Computed values

r2SCAN+rVV10 predicts that a-Al37.6Si6.6O27.9N27.9 (remark: a learned potential made the glass; this method failed its lab check; its conductivities tend to be low) has an Allen-Feldman thermal conductivity at 100 K of 0.555 W/m-K, an Allen-Feldman thermal conductivity at 150 K of 0.898 W/m-K, an Allen-Feldman thermal conductivity at 200 K of 1.16 W/m-K, an Allen-Feldman thermal conductivity at 250 K of 1.35 W/m-K, an Allen-Feldman thermal conductivity at 400 K of 1.68 W/m-K and an Allen-Feldman thermal conductivity at 500 K of 1.79 W/m-K. r2SCAN+rVV10 predicts that a-Pb18.2Ta18.2O63.6 (remark: a learned potential made the glass; this method failed its lab check; its conductivities tend to be low) has an Allen-Feldman thermal conductivity at 100 K of 0.248 W/m-K, an Allen-Feldman thermal conductivity at 150 K of 0.319 W/m-K, an Allen-Feldman thermal conductivity at 200 K of 0.371 W/m-K, an Allen-Feldman thermal conductivity at 250 K of 0.410 W/m-K, an Allen-Feldman thermal conductivity at 400 K of 0.474 W/m-K and an Allen-Feldman thermal conductivity at 500 K of 0.494 W/m-K. r2SCAN+rVV10 predicts that a-Si26.7Y8O65.3 (remark: a learned potential made the glass; this method failed its lab check; its conductivities tend to be low) has an Allen-Feldman thermal conductivity at 100 K of 0.387 W/m-K, an Allen-Feldman thermal conductivity at 150 K of 0.522 W/m-K, an Allen-Feldman thermal conductivity at 200 K of 0.616 W/m-K, an Allen-Feldman thermal conductivity at 250 K of 0.683 W/m-K, an Allen-Feldman thermal conductivity at 400 K of 0.806 W/m-K and an Allen-Feldman thermal conductivity at 500 K of 0.851 W/m-K. r2SCAN+rVV10 predicts that amorphous Ta60La23Al17 oxide (remark: a learned potential made the glass; this method failed its lab check; its conductivities tend to be low) has an Allen-Feldman thermal conductivity at 100 K of 0.352 W/m-K, an Allen-Feldman thermal conductivity at 150 K of 0.475 W/m-K, an Allen-Feldman thermal conductivity at 200 K of 0.567 W/m-K, an Allen-Feldman thermal conductivity at 250 K of 0.635 W/m-K, an Allen-Feldman thermal conductivity at 400 K of 0.751 W/m-K and an Allen-Feldman thermal conductivity at 500 K of 0.789 W/m-K. r2SCAN+rVV10 predicts that a-Zr17.7Ti15.7O66.7 (remark: a learned potential made the glass; this method failed its lab check; its conductivities tend to be low) has an Allen-Feldman thermal conductivity at 600 K of 1.24 W/m-K. r2SCAN+rVV10 predicts that amorphous germanium-antimony-selenium (13 at.% Ge, 57 at.% Sb and 30 at.% Se) (remark: a learned potential made the glass; this method failed its lab check; its conductivities tend to be low) has an Allen-Feldman thermal conductivity at 100 K of 0.151 W/m-K, an Allen-Feldman thermal conductivity at 150 K of 0.158 W/m-K, an Allen-Feldman thermal conductivity at 200 K of 0.161 W/m-K, an Allen-Feldman thermal conductivity at 250 K of 0.162 W/m-K, an Allen-Feldman thermal conductivity at 400 K of 0.163 W/m-K and an Allen-Feldman thermal conductivity at 500 K of 0.164 W/m-K. r2SCAN+rVV10 gives a-Hf30.8Ba3.8O65.4 (remark: a learned potential made the glass; this method failed its lab check; its conductivities tend to be low) an Allen-Feldman thermal conductivity at 100 K of 0.377 W/m-K, an Allen-Feldman thermal conductivity at 150 K of 0.511 W/m-K, an Allen-Feldman thermal conductivity at 200 K of 0.613 W/m-K, an Allen-Feldman thermal conductivity at 250 K of 0.689 W/m-K, an Allen-Feldman thermal conductivity at 400 K of 0.810 W/m-K and an Allen-Feldman thermal conductivity at 500 K of 0.848 W/m-K. r2SCAN+rVV10 gives amorphous germanium-tellurium-sulfur (7 at.% Ge, 54 at.% Te and 39 at.% S) (remark: a learned potential made the glass; this method failed its lab check; its conductivities tend to be low) an Allen-Feldman thermal conductivity at 100 K of 0.130 W/m-K, an Allen-Feldman thermal conductivity at 150 K of 0.136 W/m-K, an Allen-Feldman thermal conductivity at 200 K of 0.139 W/m-K, an Allen-Feldman thermal conductivity at 250 K of 0.140 W/m-K, an Allen-Feldman thermal conductivity at 400 K of 0.141 W/m-K and an Allen-Feldman thermal conductivity at 500 K of 0.142 W/m-K. r2SCAN+rVV10 gives amorphous silicon-selenium (42 at.% Si and 58 at.% Se) (remark: a learned potential made the glass; this method failed its lab check; its conductivities tend to be low) an Allen-Feldman thermal conductivity at 100 K of 0.134 W/m-K, an Allen-Feldman thermal conductivity at 150 K of 0.151 W/m-K, an Allen-Feldman thermal conductivity at 200 K of 0.162 W/m-K, an Allen-Feldman thermal conductivity at 250 K of 0.168 W/m-K, an Allen-Feldman thermal conductivity at 400 K of 0.177 W/m-K and an Allen-Feldman thermal conductivity at 500 K of 0.180 W/m-K. r2SCAN+rVV10 predicts that a-Zn21.8Sn16Ga3.3O58.8 (remark: a learned potential made the glass; this method failed its lab check; its conductivities tend to be low) has an Allen-Feldman thermal conductivity at 600 K of 0.940 W/m-K. r2SCAN+rVV10 gives a-Si23.9Sr10.8Al2.6O62.6 (remark: a learned potential made the glass; this method failed its lab check; its conductivities tend to be low) an Allen-Feldman thermal conductivity at 100 K of 0.388 W/m-K, an Allen-Feldman thermal conductivity at 150 K of 0.512 W/m-K, an Allen-Feldman thermal conductivity at 200 K of 0.597 W/m-K, an Allen-Feldman thermal conductivity at 250 K of 0.659 W/m-K, an Allen-Feldman thermal conductivity at 400 K of 0.770 W/m-K and an Allen-Feldman thermal conductivity at 500 K of 0.811 W/m-K. r2SCAN+rVV10 predicts that a-Hf9.2Nb7.5W6.9Zr6.3O70.2 (remark: a learned potential made the glass; the cells have voids; this method failed its lab check; its conductivities tend to be low) has an Allen-Feldman thermal conductivity at 100 K of 0.329 W/m-K, an Allen-Feldman thermal conductivity at 150 K of 0.445 W/m-K, an Allen-Feldman thermal conductivity at 200 K of 0.532 W/m-K, an Allen-Feldman thermal conductivity at 250 K of 0.597 W/m-K, an Allen-Feldman thermal conductivity at 400 K of 0.710 W/m-K and an Allen-Feldman thermal conductivity at 500 K of 0.748 W/m-K. r2SCAN+rVV10 predicts that amorphous Si56Y31B13 oxide (remark: a learned potential made the glass; this method failed its lab check; its conductivities tend to be low) has an Allen-Feldman thermal conductivity at 600 K of 0.874 W/m-K. r2SCAN+rVV10 gives amorphous As47Ge13Se40 (remark: a learned potential made the glass; this method failed its lab check; its conductivities tend to be low) an Allen-Feldman thermal conductivity at 600 K of 0.154 W/m-K. r2SCAN+rVV10 gives a-Hf22.4La13.1O64.5 (remark: a learned potential made the glass; this method failed its lab check; its conductivities tend to be low) an Allen-Feldman thermal conductivity at 600 K of 0.894 W/m-K. r2SCAN+rVV10 gives amorphous Si41C25B23H11 at 2.275 g/cm³ (remark: a learned potential made the glass; this method failed its lab check; its conductivities tend to be low) an Allen-Feldman thermal conductivity at 100 K of 0.382 W/m-K, an Allen-Feldman thermal conductivity at 150 K of 0.567 W/m-K, an Allen-Feldman thermal conductivity at 200 K of 0.693 W/m-K, an Allen-Feldman thermal conductivity at 250 K of 0.778 W/m-K, an Allen-Feldman thermal conductivity at 400 K of 0.908 W/m-K and an Allen-Feldman thermal conductivity at 500 K of 0.947 W/m-K. r2SCAN+rVV10 predicts that amorphous Si56La35Sr9 oxide (remark: a learned potential made the glass; this method failed its lab check; its conductivities tend to be low) has an Allen-Feldman thermal conductivity at 100 K of 0.359 W/m-K, an Allen-Feldman thermal conductivity at 150 K of 0.465 W/m-K, an Allen-Feldman thermal conductivity at 200 K of 0.537 W/m-K, an Allen-Feldman thermal conductivity at 250 K of 0.587 W/m-K, an Allen-Feldman thermal conductivity at 400 K of 0.677 W/m-K and an Allen-Feldman thermal conductivity at 500 K of 0.709 W/m-K. r2SCAN+rVV10 gives amorphous Zr67Hf25Ta8 oxide (remark: a learned potential made the glass; this method failed its lab check; its conductivities tend to be low) an Allen-Feldman thermal conductivity at 100 K of 0.451 W/m-K, an Allen-Feldman thermal conductivity at 150 K of 0.640 W/m-K, an Allen-Feldman thermal conductivity at 200 K of 0.779 W/m-K, an Allen-Feldman thermal conductivity at 250 K of 0.877 W/m-K, an Allen-Feldman thermal conductivity at 400 K of 1.03 W/m-K and an Allen-Feldman thermal conductivity at 500 K of 1.08 W/m-K. r2SCAN+rVV10 predicts that a-Hf19.1Nb9.4Y3.9O67.6 (remark: a learned potential made the glass; this method failed its lab check; its conductivities tend to be low) has an Allen-Feldman thermal conductivity at 600 K of 0.972 W/m-K. r2SCAN+rVV10 predicts that amorphous Ti72Ta21Lu7 oxide (remark: a learned potential made the glass; this method failed its lab check; its conductivities tend to be low) has an Allen-Feldman thermal conductivity at 100 K of 0.435 W/m-K, an Allen-Feldman thermal conductivity at 150 K of 0.637 W/m-K, an Allen-Feldman thermal conductivity at 200 K of 0.787 W/m-K, an Allen-Feldman thermal conductivity at 250 K of 0.895 W/m-K, an Allen-Feldman thermal conductivity at 400 K of 1.07 W/m-K and an Allen-Feldman thermal conductivity at 500 K of 1.13 W/m-K. r2SCAN+rVV10 gives a-Al21.5Li15.7Si7.6O55.3 (remark: a learned potential made the glass; this method failed its lab check; its conductivities tend to be low) an Allen-Feldman thermal conductivity at 100 K of 0.546 W/m-K, an Allen-Feldman thermal conductivity at 150 K of 0.820 W/m-K, an Allen-Feldman thermal conductivity at 200 K of 1.02 W/m-K, an Allen-Feldman thermal conductivity at 250 K of 1.16 W/m-K, an Allen-Feldman thermal conductivity at 400 K of 1.40 W/m-K and an Allen-Feldman thermal conductivity at 500 K of 1.48 W/m-K. r2SCAN+rVV10 predicts that a-La19Al8.9Zr6.2Sc4.7O61.2 (remark: a learned potential made the glass; this method failed its lab check; its conductivities tend to be low) has an Allen-Feldman thermal conductivity at 100 K of 0.407 W/m-K, an Allen-Feldman thermal conductivity at 150 K of 0.565 W/m-K, an Allen-Feldman thermal conductivity at 200 K of 0.676 W/m-K, an Allen-Feldman thermal conductivity at 250 K of 0.752 W/m-K, an Allen-Feldman thermal conductivity at 400 K of 0.868 W/m-K and an Allen-Feldman thermal conductivity at 500 K of 0.902 W/m-K. r2SCAN+rVV10 predicts that a-In22.2Ge9.6Sn5.2O63 (remark: a learned potential made the glass; this method failed its lab check; its conductivities tend to be low) has an Allen-Feldman thermal conductivity at 600 K of 0.850 W/m-K. r2SCAN+rVV10 gives amorphous gallium-antimony-tellurium (12 at.% Ga, 50 at.% Sb and 38 at.% Te) (remark: a learned potential made the glass; this method failed its lab check; its conductivities tend to be low) an Allen-Feldman thermal conductivity at 100 K of 0.143 W/m-K, an Allen-Feldman thermal conductivity at 150 K of 0.149 W/m-K, an Allen-Feldman thermal conductivity at 200 K of 0.151 W/m-K, an Allen-Feldman thermal conductivity at 250 K of 0.152 W/m-K, an Allen-Feldman thermal conductivity at 400 K of 0.153 W/m-K and an Allen-Feldman thermal conductivity at 500 K of 0.153 W/m-K. r2SCAN+rVV10 gives amorphous Zn58Ge22In14Sn6 oxide (remark: a learned potential made the glass; this method failed its lab check; its conductivities tend to be low) an Allen-Feldman thermal conductivity at 100 K of 0.438 W/m-K, an Allen-Feldman thermal conductivity at 150 K of 0.557 W/m-K, an Allen-Feldman thermal conductivity at 200 K of 0.634 W/m-K, an Allen-Feldman thermal conductivity at 250 K of 0.684 W/m-K, an Allen-Feldman thermal conductivity at 400 K of 0.762 W/m-K and an Allen-Feldman thermal conductivity at 500 K of 0.785 W/m-K. r2SCAN+rVV10 predicts that a-SiC:H (88 at.% Si, 7 at.% C and 5 at.% H, ρ = 2.243 g/cm³) (remark: a learned potential made the glass; this method failed its lab check; its conductivities tend to be low) has an Allen-Feldman thermal conductivity at 100 K of 0.433 W/m-K, an Allen-Feldman thermal conductivity at 150 K of 0.571 W/m-K, an Allen-Feldman thermal conductivity at 200 K of 0.649 W/m-K, an Allen-Feldman thermal conductivity at 250 K of 0.696 W/m-K, an Allen-Feldman thermal conductivity at 400 K of 0.756 W/m-K and an Allen-Feldman thermal conductivity at 500 K of 0.772 W/m-K. r2SCAN+rVV10 predicts that a-Al12.7Hf8.7Si8.7Zr6.2O57.9N5.7 (remark: a learned potential made the glass; this method failed its lab check; its conductivities tend to be low) has an Allen-Feldman thermal conductivity at 100 K of 0.390 W/m-K, an Allen-Feldman thermal conductivity at 150 K of 0.566 W/m-K, an Allen-Feldman thermal conductivity at 200 K of 0.698 W/m-K, an Allen-Feldman thermal conductivity at 250 K of 0.797 W/m-K, an Allen-Feldman thermal conductivity at 400 K of 0.967 W/m-K and an Allen-Feldman thermal conductivity at 500 K of 1.02 W/m-K. r2SCAN+rVV10 predicts that a-Sn21.9Ge5.6In3.9Zn3.9O64.7 (remark: a learned potential made the glass; this method failed its lab check; its conductivities tend to be low) has an Allen-Feldman thermal conductivity at 600 K of 0.867 W/m-K. r2SCAN+rVV10 predicts that a-Ge5Sb2Te3 (remark: a learned potential made the glass; this method failed its lab check; its conductivities tend to be low) has an Allen-Feldman thermal conductivity at 100 K of 0.163 W/m-K, an Allen-Feldman thermal conductivity at 150 K of 0.171 W/m-K, an Allen-Feldman thermal conductivity at 200 K of 0.175 W/m-K, an Allen-Feldman thermal conductivity at 250 K of 0.177 W/m-K, an Allen-Feldman thermal conductivity at 400 K of 0.179 W/m-K and an Allen-Feldman thermal conductivity at 500 K of 0.179 W/m-K. r2SCAN+rVV10 gives a-SiB1.381 (ρ = 2.279 g/cm³) (remark: a learned potential made the glass; this method failed its lab check; its conductivities tend to be low) an Allen-Feldman thermal conductivity at 600 K of 0.876 W/m-K. r2SCAN+rVV10 predicts that a-GeSe2 (remark: a learned potential made the glass; this method failed its lab check; its conductivities tend to be low) has an Allen-Feldman thermal conductivity at 600 K of 0.159 W/m-K. r2SCAN+rVV10 predicts that a-In18Zn16.3Sn7.5O58.2 (remark: a learned potential made the glass; this method failed its lab check; its conductivities tend to be low) has an Allen-Feldman thermal conductivity at 100 K of 0.445 W/m-K, an Allen-Feldman thermal conductivity at 150 K of 0.579 W/m-K, an Allen-Feldman thermal conductivity at 200 K of 0.671 W/m-K, an Allen-Feldman thermal conductivity at 250 K of 0.733 W/m-K, an Allen-Feldman thermal conductivity at 400 K of 0.828 W/m-K and an Allen-Feldman thermal conductivity at 500 K of 0.855 W/m-K.